First-principles data

crystal	symmetry	system	functional	remark	quadrupolar coupling constant of ⁹¹Zr [MHz]	η_Q
monoclinic ZrO2	P21/c	Cl on O's site, charge 0, spin 1/2, on the O site with 3 Zr at a mean 2.09 Å, about C1 symmetry, nucleus: Zr with 7 O at 2.06 to 2.30 Å, 5.58 Å from the atom with the most spin	HSE06	not checked against measurements	-25.8	0.31